{"formula": "aqueous conversion of [Ce(H2PO2)(H2O)7]²⁺ (dodecahedral, doublet, ligand bound by 1 O) to [Ce(H2PO2)(H2O)6]²⁺ (pentagonal bipyramidal, doublet, ligand bound by 1 O)", "case": "balanced by liquid water; ligand, in any protonation state: hypophosphite", "xc": "LC-ωPBE-D3(BJ)/SMD//B3LYP-D4 with no outer waters", "remark": "not checked against measurements", "standard Gibbs free energy change at 25 °C [kJ/mol]": 6.2}
{"formula": "amorphous Ga-Zn mixed oxide with a molar Ga-to-Zn ratio of 1:2", "case": "O atom (bonded to 1 Ga and 3 Zn; 3.44 Å from the defect) at interstitial H (charge -1; as a hydroxyl; nearest metals Zn at 2.2 Å, Zn at 2.4 Å, Zn at 2.4 Å, Zn at 2.5 Å and Zn at 2.6 Å)", "xc": "HSE06 on r2SCAN geometries", "remark": "such values missed their lab check; a learned potential made the glass; metals trap two of the electrons, and in HSE06 such forms are almost never as stable as charge +1; includes a lasting rearrangement of the glass", "NQCC C_Q for ¹⁷O [MHz]": 3.16}
{"formula": "adsorbate-free AlN(10-10)", "case": "ordered monolayer of the amine C4H11N (R-NH2 → RNH2*, R = butyl), Γ = 4.32 molecules nm⁻², 2/cell", "xc": "r2SCAN+rVV10 on rev-vdW-DF2 geometries", "remark": "not checked against measurements; protons moved, so the layer isn't quite the equation's product", "per-molecule reaction energy ΔE_r (from the uncoated surface and gaseous reactant, ΔE_r < 0 favorable) [eV]": -2.85}
{"formula": "moly disilicide", "sg": "I4/mmm, #139", "case": "Fe_Si", "xc": "optB86b-vdW on r2SCAN geometries", "remark": "not checked against measurements; may not be converged with the cell's size", "solution energy of Fe relative to bulk Fe and bulk Si [eV]": 2.00}
{"formula": "the aqueous oxidation of the Si-H bond of SiH2(OH)-H by H2O2", "case": "3 further explicit waters, etchant at 1 mol/L, multistep oxidation", "xc": "LC-ωPBE-D3(BJ)/SMD//B3LYP-D4", "remark": "this method missed its lab check; in ωB97M-V/SMD it lies below a neighboring minimum, so is no barrier from that side", "ΔG‡(TS1) relative to separated reactants (Si–O formation + 2 H transfers, 25 °C) [kJ/mol]": 73.6}
{"formula": "germanium", "case": "C_Ge-N_Ge pair, M_tot = 1 μ_B at q = 0, M_tot = 0 μ_B at q = -1", "xc": "DD-r2SCAN", "remark": "such values missed their lab check", "vertical emission energy for radiative electron capture at charge state 0 [eV]": 0.25, "E_abs for electron photoemission to the conduction band from q = -1 (vertical) [eV]": 0.48, "vertical transition energy for radiative hole capture, initial charge state -1 [eV]": 0.22, "vertical optical transition energy for hole ionization at q = 0 [eV]": 0.45}
{"formula": "protonolysis reaction SiF4(g) + HN(CH3)2(g) → SiF3N(CH3)2(g) + HF(g)", "xc": "PW6B95-D3(BJ)//ωB97X-D3(BJ)", "enthalpy of reaction at 298 K [kJ/mol]": 63.8}
{"formula": "the reaction CH3CH(CH3)OH* → CH3CH(CH2)OH* + H* on Rh(111) precovered with 3.0 CH2CHCH2 per nm²", "case": "1.01 nm² cell", "xc": "optB88-vdW//rev-vdW-DF2", "remark": "the same calculation in rev-vdW-DF2 missed its lab check on clean surfaces' barriers; any barrier to entering the layer is left out", "energy of the activated complex relative to the reactant in the gas phase [eV]": 0.19}
{"formula": "interstitial O in non-crystalline In-Zn oxide of metal ratio In:Zn = 1:1", "case": "at a site where it rests at charge 0 as a peroxide ion, with O bonded to In at 2.19 Å, In at 2.23 Å, In at 2.30 Å, and O bonded to Zn at 1.99 Å, In at 2.27 Å, Fermi level at the conduction band minimum, against ½O2", "xc": "DFT-HSE06", "remark": "a learned potential made the glass; not checked against measurements, and a related check on crystals missed; one site in one model; includes a lasting rearrangement of the glass", "formation energy in charge state -2 [eV]": -0.51}
{"formula": "gallium mononitride", "case": "B_Ga-Sc_Ga pair, charge +1, spin 1/2, about Cs symmetry, nucleus: Ga with 4 N at 1.92 to 2.03 Å, 5.22 Å from the atom with the most spin, mean of 2 alike", "xc": "r2SCAN on HSE06 geometries", "e²qQ/h for ⁶⁹Ga [MHz]": 20.6, "spin-up minus spin-down electron count in the atom's Voronoi cell [electrons]": 0.000}
{"formula": "low-cristobalite SiO2(101) carrying 4.9 single (Q³) SiOH groups per 100 Å²", "case": "reaction O-Ta(NtBu)(NMe2)2* + NH3 → O-Ta(NtBu)(NH2)(NMe2)* + HNMe2 (co-reactant's ligand exchange; following O-H* + Ta(NtBu)(NMe2)3 → O-Ta(NtBu)(NMe2)2* + HNMe2; the grafted Ta is bonded to one O of the surface), slab area 1.63 nm² per cell", "xc": "r2SCAN+rVV10", "ΔE_ZPE for the forward barrier from the adsorbed state [eV]": -0.16, "ΔE_ZPE of the TS, referenced to infinitely separated reactants [eV]": -0.02, "ZPE correction to the pre-reaction adsorption energy [eV]": 0.14, "ΔZPE (separated reactants → separated products) [eV]": 0.03}
{"formula": "the reaction cyclo[CH(O)CHCHCHCHCH]* + O* → cyclo[CCHCHCH(O)CHCH]* + OH* on Ir(100)", "xc": "harmonic transition-state theory on rev-vdW-DF2", "remark": "this method missed its lab check on barriers; the barrier may be too low, as DFT didn't follow the whole path; a lower minimum lies just before the saddle", "log10 of the forward rate coefficient in s⁻¹ per surface site at 200 °C, for unit coverages of the reactants": 0.7, "log10 of the forward rate coefficient in s⁻¹ per surface site at 300 °C, for unit coverages of the reactants": 2.8, "log10 of the forward rate coefficient in s⁻¹ per surface site at 400 °C, for unit coverages of the reactants": 4.3}